{"formula": "Nb2AlC", "sg": "R-3m", "case": "+1.5% biaxial strain in the (0001) plane", "lab value": "unstrained Nb2AlC (MAX phase): band gap = 0 eV (metallic, no gap)", "xc": "DFT-PBEsol", "calculated band gap [eV]": 0.0}
{"formula": "W₄GeSi₇", "sg": "#25", "xc": "BEEF-vdW", "density of states within about 0.4 eV of the Fermi level [states/eV per atom]": 0.151}
{"formula": "Sc₂SnN₃", "sg": "#71", "xc": "DFT-HSE06", "remark": "without LO-TO splitting", "highest zone-center phonon frequency [cm⁻¹]": 534}
{"formula": "Mg2C", "sg": "Fm-3m", "xc": "DFT-HSE06", "calculated band gap [eV]": 1.4}
{"formula": "CsRb₂LaI₆", "sg": "#146", "xc": "DFT-HSE06", "remark": "doubtful", "hole mass (harmonic mean over directions) [m_e]": 6.351}
{"formula": "Ti3TaIn2", "sg": "P4/mmm", "case": "at 10 GPa", "xc": "LAK", "calculated band gap [eV]": 0.0}
{"formula": "V₂Mn₃Si", "sg": "#166", "xc": "WC", "remark": "doubtful", "density of states within about 0.2 eV of the Fermi level [states/eV per atom]": 1.078, "spin polarisation near the Fermi level [%]": 45.97, "largest spin moment on one atom [μB]": 1.304}
{"formula": "TiVInC", "sg": "#164", "xc": "DFT-PBEsol", "lowest optical phonon at the zone centre (negative if imaginary) [cm⁻¹]": 67.87, "resistivity from phonons at 300 K (in the basal plane) [μΩ cm]": 25.83, "resistivity from phonons at 300 K (along c) [μΩ cm]": 60.72, "electron-phonon coupling constant λ": 0.356, "electrons' mean free path at 300 K [nm]": 10.61}
{"formula": "AlCdInO₄", "sg": "#160", "xc": "MACE-MPA-0 (machine-learned potential)", "elastic constant C44 [GPa]": 30.20, "Poisson's ratio (Hill average)": 0.366, "longitudinal speed of sound in a polycrystal [km/s]": 5.796, "transverse speed of sound in a polycrystal [km/s]": 2.661, "elastic Debye temperature [K]": 382.7}
{"formula": "Ta2Si3Ge5", "sg": "R3m", "xc": "DFT-r2SCAN", "density [g/cm³]": 5.949, "mean distance to the nearest neighbour [Å]": 2.427, "lattice constant a [Å]": 3.888, "lattice constant c [Å]": 51.76, "mean distance from the Ta site to its 4 nearest neighbours [Å]": 2.542}
{"formula": "Sr₂OPo", "sg": "#129", "xc": "DFT-HSE06", "calculated band gap [eV]": 2.6}
{"formula": "HfNiSi", "sg": "#139", "xc": "DFT-PBEsol", "resistivity times mean free path, ρλ (in the basal plane) [10⁻¹⁶ Ω m²]": 14.09, "resistivity times mean free path, ρλ (along c) [10⁻¹⁶ Ω m²]": 7.762, "Poisson's ratio (Hill average)": 0.254, "longitudinal speed of sound in a polycrystal [km/s]": 5.603, "transverse speed of sound in a polycrystal [km/s]": 3.216, "elastic Debye temperature [K]": 436.7}